Computed values

With r²SCAN+rVV10, we obtain for BaYAgTe2Se (space group Cmcm) an elastic tensor component C44 of 25.3 GPa, an elastic tensor component C55 of 24.7 GPa and an elastic tensor component C66 of 33.6 GPa.